Computed values

Cs2TaF2Br4 [C2/m, no. 12] by GGA-PBEsol => lowest zone-center optical phonon frequency (negative if imaginary) 21.05 cm⁻¹
Y6C2PS3(010) surface [C2/m, no. 12], slab thickness = 11.3 Å by MACE-MPA-0 (machine-learned potential) => surface energy 1.6 J/m²
manganese hafnium arsenide MnHfAs2 [P-3m1, no. 164], Si incorporated on the As sublattice (next to 3 Hf and 3 Mn), site fraction 1/16 by GGA-PBEsol => substitutional energy 0.7 eV
AgCu7 [Fmmm], Co substituting for Cu (site 2 of 3), 1 in 28 by r²SCAN => density of states N(E) averaged over approximately E_F ± 0.4 eV 0.302 states/eV per atom, DOS spin polarization near E_F -5.48 %, maximum local spin moment 1.894 μB
intermetallic Ti5Ta [P-62m, no. 189], Mo incorporated on the Ta sublattice, site fraction 1/6 by HSE => density of states N(E) averaged over approximately E_F ± 0.4 eV 0.944 states/eV per atom
Ti2TaNbN4 [I4/mmm] by GGA-PBEsol => density of states N(E) averaged over approximately E_F ± 0.2 eV 0.451 states/eV per atom, G_Hill 181.8 GPa, VRH Young's modulus 459.6 GPa, elastic stiffness coefficient c11 725.0 GPa, elastic stiffness coefficient c12 119.0 GPa, elastic stiffness coefficient c13 127.3 GPa
InSbSe [Pm, no. 6] by PET-OMAD-S+D3(BJ) (machine-learned potential) => cell volume per atom 30 Å³/atom
palladium selenide Pd3Se4 [C2/m, no. 12], (110) facet, slab thickness = 10.9 Å by HSE12s => calculated E_g 0.0 eV
yttrium scandium indium nitride Y3Sc2InN6 [P-3m1, no. 164], neutral native N interstitial, 36-atom supercell by r²SCAN => largest atomic shift in the host crystal 0.630 angstrom
scandium iron carbide Sc2FeC2 [C2/m, no. 12], Mn incorporated on the Fe sublattice, site fraction 1/6 by GGA-PBEsol => unit-cell edge length a 10.15 angstrom, b-axis lattice constant 4.609 angstrom, c-axis lattice parameter 6.198 angstrom, average distance from the dopant site to its 3 nearest neighbors 1.825 angstrom, change in average atomic volume 0.194 %
lead tin selenide Pb3Sn2Se5 [Immm, no. 71], (100) facet, slab thickness = 8.5 Å by HSE => electron affinity 3.4 eV
intermetallic IrCo5Al6(010) surface [Cmmm, no. 65], slab thickness = 18.2 Å by HISS => density of states N(E) averaged over approximately E_F ± 0.2 eV 0.174 states/eV per atom
Ti2PSe2 [R-3m], sheet, 3 layers by r2SCAN+D3(BJ) => mean NN distance 2.501 angstrom, geometric thickness (center to center of the outermost atoms) 23.83 angstrom, mean spacing of neighbouring layers 8.940 angstrom
zirconium silicide Zr10Si7 [P-31m, no. 162], neutral C interstitial, 34-atom supercell by HSE => density of states N(E) averaged over approximately E_F ± 0.4 eV 0.475 states/eV per atom
B3P2As [P3m1], (11-20) surface, 6.5 Å film by WC => calculated E_g 0.6 eV
As2Se3 (arsenic selenide), isolated sheet by PBEsol+D3 => calculated largest eigenvalue gap in the neighborhood of the Fermi level 0.622 eV, calculated occupied-unoccupied gap 0.622 eV
Rb2B2Se7 [P-1, no. 2], Al incorporated on the B sublattice, site fraction 1/8 by SG4 (remark: doubtful: it includes the strain energy of another functional's geometry) => substitutional energy -1.2 eV
strontium palladium tin antimonide Sr2Pd4SnSb3 [P-4m2, no. 115], neutral vacancy on the Sb sublattice (5-fold site), relative to the pure elements, supercell of 30 atoms by r2SCAN+D3(BJ)-ATM => formation energy 3.0 eV
yttrium gold silicide Y2AuSi2 [P4/mbm, no. 127], (100) facet, slab thickness = 6.8 Å by r²SCAN => surface energy 1.3 J/m²
intermetallic TaIr2 [Pnma, no. 62], Nb incorporated on the Ta sublattice, site fraction 1/8 by GGA-PBEsol => substitutional energy 0.2 eV
Na2AgAuPb2Se4 [P-1, no. 2] by rSCAN => calculated E_g 1.1 eV
ordered Ta0.75Nb1.25C [P3m1, no. 156], Hf incorporated on the Ta sublattice (site 1 of 3), site fraction 1/12 by r²SCAN => unit-cell edge length a 3.129 angstrom, c-axis lattice parameter 19.91 angstrom, average distance from the dopant site to its 3 nearest neighbors 2.254 angstrom, change in average atomic volume 0.472 %
intermetallic ZrTa2(10-10) surface [P63/mmc, no. 194], slab thickness = 9.6 Å by HISS => density of states N(E) averaged over approximately E_F ± 0.2 eV 0.969 states/eV per atom
ordered Ta0.5Nb0.5Pt2 [Cmmm, no. 65] by GGA-PBEsol => cell volume per atom 16 Å³/atom
Hf4ZrC2N3(100) surface [C2/m, no. 12], slab thickness = 9.3 Å by HSE12 => density of states N(E) averaged over approximately E_F ± 0.2 eV 0.231 states/eV per atom
Y3ZnN [Cmcm] by GGA-PBEsol => formation enthalpy -0.9 eV atom⁻¹
BiSeBr (bismuth selenobromide) [P63mc, no. 186], isolated sheet, 2-layer by PBEsol+D3 (remark: doubtful) => valence band maximum below the vacuum level 6.5 eV
barium scandium iron oxide Ba2ScFeO6 [Fm-3m, no. 225], neutral vacancy on the Sc sublattice, relative to the pure elements, supercell of 40 atoms by r²SCAN (remark: not the ground state) => formation energy 12.3 eV
barium strontium gallium silicide BaSr2Ga2Si2, (010)-oriented slab, thickness ≈ 12 Å, indices referred to the ordered cell, Na substituted for the outermost Ba by HSE => density of states N(E) averaged over approximately E_F ± 0.2 eV 0.266 states/eV per atom
intermetallic FeCo3Ni12 [P4/mmm, no. 123], Mn incorporated on the Co sublattice (site 1 of 2), 16.7% Mn-doped by r²SCAN => density of states N(E) averaged over approximately E_F ± 0.4 eV 0.866 states/eV per atom, DOS spin polarization near E_F -69.12 %, net μ_spin per cell 36.99 μB, maximum local spin moment 3.626 μB
intermetallic V6Nb [R-3, no. 148] by v2-sregTM => density of states N(E) averaged over approximately E_F ± 0.4 eV 1.546 states/eV per atom
lead tin mercury telluride Pb3Sn2HgTe6 [Pm, no. 6] by r2SCAN+rVV10 (remark: doubtful: the cells may differ in a second way, such as a distortion that only some of them made, so their differences needn't come from the stated change) => density of states N(E) averaged over approximately E_F ± 0.4 eV 0.175 states/eV per atom